DFT results

bare Ru(0001), reaction [C6H17N2Si]* + Hf(MeCp)2Me(OMe) → Me* + [C6H17N2Si]Hf(MeCp)2(OMe)* (Hf(MeCp)2Me(OMe) = methoxo(methyl)bis(methylcyclopentadienyl)hafnium) at a full inhibitor layer of bis(dimethylamino)dimethylsilane (bound by SiMe2(NMe2)2 → SiC6H17N2* + ½ H2; 1.9 per nm²), 1.57 nm² cell by rev-vdW-DF2//r2SCAN+rVV10 (remark: not checked against measurements; an unconfirmed saddle) → transition-state level, with the zero of energy at the separated reactants 1.32 eV, surface reaction barrier starting from the adsorbed state 2.02 eV
wurtzite AlN with 16.7% Mg and 16.7% Si on the cation sublattice, (0001)-oriented film at +2% biaxial strain, single Al<sub>32</sub>Mg<sub>8</sub>Si<sub>8</sub>N<sub>48</sub> special quasirandom structure by DFT-PBEsol (remark: not checked against measurements) → lattice constant a 3.188 Å, lattice constant c 4.925 Å
HfO<sub>2</sub>/Si(001), O atom (bonded to 3 Hf at 2.01 to 2.13 Å; 0.1 Å from the defect's centre; 4.3 Å into the amorphous HfO2 from the interface) at an O vacancy (charge +2; 4.2 Å into the amorphous HfO2 from the interface) in a stack by HSE06 ΔSCF (remark: atoms' shifts narrowly missed their lab check; one small model of the interface; includes a wider rearrangement of the stack; atoms move off their sites; the defect has rebonded away from its first site; not converged with the cell's size) → ΔE<sub>B</sub>(O 1s) referenced to the average line position inside the a-HfO<sub>2</sub> layer without the defect 0.87 eV
amorphous Si2N2O, reaction Si-N + HF → Si-F + H-N of one molecule with one Si-N bond, at one 1.75 Å bond picked for a low transition state, with the attacked Si bonded to 4 N, and the leaving N to 3 Si at angles of 115° and 154° to the bond, before the molecule comes by r2SCAN+rVV10 (remark: a learned potential made the glass) → net Bader charge of the silicon atom under attack 3.10 e, QTAIM charge of the leaving N atom -2.28 e
a-InGaZnO<sub>4</sub> obtained at a quenching rate of 3 K ps⁻¹, Ga atom (bonded to 4 O at 1.80 to 1.89 Å), undefected host, quenched structure no. 5 by HSE06 on r2SCAN geometries (remark: such values missed their lab check; a learned potential made the glass) → ⁷¹Ga C_Q 17.1 MHz
formation of SiCl<sub>2</sub>* and OH* from SiCl<sub>2</sub>OH* on (10-11)-oriented hexagonal MoSi<sub>2</sub> with a terminating Si layer by rev-vdW-DF2 (remark: this method missed its lab check) → E<sub>a</sub> from the adsorbed reactant 0.17 eV
gas-phase DEA reaction CH<sub>2</sub>=NH + e⁻ → H<sub>2</sub>CN + H⁻, parent molecule: methanimine by r2SCAN-D4//ωB97X-D3(BJ) (remark: not checked against measurements) → thermochemical reaction threshold ΔE(0 K) 2.82 eV
a shorted capacitor of tetragonal (P42/nmc) ZrO2 (100) between W(110) electrodes, 8 cation planes thick, clamped to the polar phase's lattice, pseudocubic indices, fourfold axis in the plane along the polar phase's long axis, bcc W strained to fit the film, abrupt single-domain model by r2SCAN+rVV10 (remark: not checked against measurements) → lowest eigenvalue of the in-plane strain tensor of the electrode matched to the film (tension positive) 0.8 %, maximum principal strain of the electrode matched to the film (tensile positive) 2.6 %
α-quartz SiO2 [P3221], F on O's site next to Mg on Si's site, charge -1, atom: Mg with 3 O at 1.84 to 1.86 Å and 1 F at 2.04 Å, part of the defect by DFT-r2SCAN → net Bader charge on Mg in the ground state 1.67 e
Mo, Mg<sub>Mo</sub>-v<sub>Mo</sub> associate, ground-state configuration along the migration path by DFT-r2SCAN (remark: a rival form or path lies close; the same calculation in PBEsol missed its lab check) → minimum principal component of the elastic dipole tensor (positive = expansive) -9.6 eV, middle principal value of the elastic dipole tensor P<sub>ij</sub> (positive = expands the crystal) -5.7 eV, largest principal value of the elastic dipole tensor (positive for lattice expansion) -5.7 eV
tetragonal (P42/nmc) HfO2 with Sc on 12.5% of the cation sites and compensating vacancies on 3.12% of the O sites, clamped to the polar phase's (111) plane at -2% biaxial strain, in its own lowest orientation, one quasi-random Hf28Sc4O62 cell by r2SCAN+rVV10 (remark: the tetragonal cell is distorted, and is tetragonal only on average) → average Bader charge per Sc atom 2.11 e, average Bader charge per Hf atom 2.73 e, average Bader charge per O atom -1.37 e
m-HfO<sub>2</sub>(-111) chlorinated to 9.2 Cl per nm², ligand transfer Cl* + Sn(acac)2 → acac* + SnCl(acac), which hands acac to a top Hf atom (originally bonded to 4 O and 3 Cl), surface unit cell of 1.31 nm² by RPBE//r2SCAN+rVV10 (remark: r2SCAN+rVV10 missed its lab check on barriers; a far lower form of the product probably exists; a lower path may exist; includes the strain of a crowded layer; the saddle may be that of another motion) → backward barrier from the adsorbed product state 2.25 eV
tetragonal (P42/nmc) phase of HfO<sub>2</sub> doped with La on 6.25% of cation sites, with 1.56% of the O sites vacant for charge compensation, epitaxial constraint: polar phase (111), biaxial strain -3%, orientation of lowest energy for this phase, 1 SQS, Hf<sub>30</sub>La<sub>2</sub>O<sub>63</sub> by r2SCAN+rVV10 (remark: not checked against measurements; the tetragonal cell is distorted, and is tetragonal only on average) → shortest cell edge in the pseudocubic setting 5.076 Å, intermediate-length cell edge in the pseudocubic setting 5.103 Å, largest of the three pseudocubic cell lengths 5.145 Å
gaseous Zr(SiH3)(NMe2)3 by PBE0-D3(BJ) → dipole moment 4.17 D, HOMO energy level -6.13 eV, calculated ΔE<sub>HOMO</sub>-LUMO 5.65 eV, zero-point correction 703.2 kJ mol⁻¹, standard-state entropy at 298 K 582 J/(mol K), harmonic wavenumber of the strongest infrared band 2129 cm⁻¹
Si, N<sub>Si</sub>-O<sub>i</sub> associate, charge 0, spin 1/2, about C1 symmetry, nucleus: N with 3 Si at 1.79 to 1.85 Å, part of the defect, 3.21 Å from the atom with the most spin by DFT-HSE06 → nitrogen-14 hyperfine interaction tensor eigenvalue closest to zero 21.1 MHz, ¹⁴N HFC principal value A<sub>ii</sub> (second largest in magnitude) 21.1 MHz, ¹⁴N HFC tensor principal value of greatest magnitude 26.3 MHz, core-polarization contribution to the ¹⁴N isotropic hyperfine coupling constant -1.26 MHz
B3-type ZnO with Cd at 50% cation-site occupancy, fully relaxed Zn<sub>24</sub>Cd<sub>24</sub>O<sub>48</sub> supercell, one special quasi-random structure by DFT (LDA) (remark: not checked against measurements) → lattice constant a 4.730 Å
Al(N(CH3)2)2(iPr-amd) adsorbed on Al/Ni-terminated NiAl(110), iPr-amd: N,N'-diisopropylacetamidinate by rev-vdW-DF2 → longest carbon-nitrogen bond length in the adsorbate 1.48 Å
monolayer WS2 on a polar monolayer of CuBiP2S6, 2×2 on 1×1 cells, the polar layer strained to fit, as the polar layer's dipole switches from away from WS2 to toward it by HSE06-D3(BJ) on r2SCAN+rVV10 geometries (remark: not checked against measurements) → variation of the out-of-plane electrostatic potential step Δφ (upper vacuum minus lower vacuum) 0.565 V
Pca2₁ HfO<sub>2</sub> with 3.12% C on the cation sites, fully relaxed Hf<sub>31</sub>CO<sub>64</sub> supercell, one special quasi-random structure by r2SCAN+rVV10 → cell volume divided by the number of cation sites 33.14 Å^3, ⟨δ<sub>polar</sub>⟩ of the anions from fluorite sites 0.274 Å
gas-phase dissociative ionization e⁻ + Ni(CO)2(py) → Ni(CO)(py)⁺ + CO + 2 e⁻, py: pyridine by r2SCAN-D4//ωB97X-D3(BJ) (remark: not checked against measurements; the double hybrid and the other functionals disagree) → thermochemical reaction threshold ΔE(0 K) 8.22 eV
oxygen vacancy (V_O) in the vicinity of the GeO<sub>2</sub>/Ge(001) interface, at a depth of 2.5 Å in amorphous GeO<sub>2</sub> from interface 2, 2-fold coordinated by Ge by HISS (remark: one site in one model; one charge is only metastable; not converged with the cell's size; the same calculation in HSE06 missed its lab check) → energy of the +2/+1 charge transition level above the valence-band maximum of germanium -0.69 eV, energy of the +1/0 charge transition level above the valence-band maximum of germanium -0.55 eV
O vacancy in amorphous In–Zn–O with a cation ratio In:Zn of 2:1, model 4 (168 atoms/cell) by DFT-HSE06 (remark: a learned potential made the glass; not checked against measurements) → percolation threshold energy for long-range hopping above the most stable site, charge state +2 1.24 eV
gas-phase dissociative electron attachment e⁻ + CuCl(CNMe) → Cu(CNMe)⁻ (as loosely held pieces) + Cl, CNMe: methyl isocyanide by CCSD(T)//ωB97X-D3(BJ) (remark: not checked against measurements) → thermochemical reaction threshold ΔE(0 K) 4.44 eV
reaction BC* → B* + C* on Si-terminated MnP-type RhSi(011) (axes b < a < c) by harmonic transition-state theory on rev-vdW-DF2 (remark: this method missed its lab check on barriers; only an estimate, as no saddle converged) → base-10 logarithm of the forward reaction rate constant in s⁻¹ at 200 °C -6.7, base-10 logarithm of the forward reaction rate constant in s⁻¹ at 300 °C -3.3, base-10 logarithm of the forward reaction rate constant in s⁻¹ at 400 °C -0.9, log10 of the reverse reaction rate per site in s⁻¹ at unit coverages and 300 °C 6.3
step in which adsorbed Ti(NH)I<sub>4</sub> and adsorbed H react to give adsorbed Ti(NH)I<sub>3</sub> and adsorbed HI on N/Ti-terminated TiN(100) by harmonic transition-state theory on r2SCAN+rVV10//rev-vdW-DF2 (remark: the same calculation in rev-vdW-DF2 missed its lab check on barriers; the barrier may be too low, as DFT didn't follow the whole path) → log10 of the forward rate coefficient in s⁻¹ per surface site at 200 °C, for unit coverages of the reactants -2.4, log10 of the forward rate coefficient in s⁻¹ per surface site at 300 °C, for unit coverages of the reactants 0.3, log10 of the forward rate coefficient in s⁻¹ per surface site at 400 °C, for unit coverages of the reactants 2.2, log10 of the reverse reaction rate per site in s⁻¹ at unit coverages and 300 °C 3.1
zinc-blende BAs, Mo<sub>B</sub> defect by DFT-HSE06 → highest stable charge state 1 e, minimum stable charge q<sub>min</sub> -1 e
SrAg<sub>2</sub> [Imma], r2SCAN-optimized geometry with lattice parameters a < b < c by DFT-PBEsol → average Fermi velocity 7.56 ×10⁵ m/s
gaseous GeMe2(CF3)⁺, singlet, cation of: dimethyl(trifluoromethyl)germanium by ωB97X-D3(BJ) → minimum center–ligand bond length r(Ge–C) 1.898 Å, maximum Ge–C distance (central atom to ligand) 2.009 Å, smallest angle subtended at germanium by two bonded carbon atoms 116 deg, largest carbon–germanium–carbon bond angle 129 deg
tmeda adsorbed on Al/Co-terminated CoAl(110), tmeda: tetramethylethylenediamine by rev-vdW-DF2 → shortest N–Al bond length between adsorbate and surface 2.35 Å, longest carbon-nitrogen bond length in the adsorbate 1.49 Å, d_C–C of the adsorbed species 1.52 Å
Ti<sub>2</sub>AlN [P6<sub>3</sub>/mmc], Si diffusion by exchange with a vacancy, replacing aluminum, with an aluminum-site vacancy as its partner by DFT-r2SCAN (remark: not checked against measurements; activation energies built on it missed their lab check) → migration barrier within the (001) plane 0.83 eV, highest saddle-point energy for solute jumps, relative to the most stable solute–vacancy pair 0.61 eV
amorphous In-Ga oxide (In:Ga = 1:2), Ga atom (neighbours O at 1.86, 1.87, 1.88 and 1.89 Å; nearest metal Ga at 2.91 Å; 2.47 Å from the defect) at interstitial H (charge +1; as a hydroxyl; nearest metals Ga at 2.5 Å, In at 2.6 Å, In at 2.6 Å, In at 2.9 Å and In at 2.9 Å) by LAK ΔSCF on r2SCAN geometries (remark: not checked against measurements; a learned potential made the glass; includes a lasting rearrangement of the glass; without the cell's charged background, about 0.2 eV higher per unit of positive charge) → core-electron binding energy shift ΔCEBE of Ga 2p from the Ga mean in the defect-free film 0.40 eV
gaseous MoCl(CO)2⁺, triplet, cation of: dicarbonylchloromolybdenum by PBE0-D3(BJ)//ωB97X-D3(BJ) (remark: the singlet is spin-contaminated, so the true gap is probably about twice this; a ground state's spin is unsure) → singlet energy relative to the triplet (without ZPE) 0.27 eV